Computed values

the gas-phase ion-pair formation e⁻ + TiClBr2 → TiClBr⁺ + Br⁻ + e⁻ by B2GP-PLYP-D3(BJ)//ωB97X-D3(BJ) (remark: not checked against measurements) -> reaction threshold energy from thermochemistry at 0 K 8.62 eV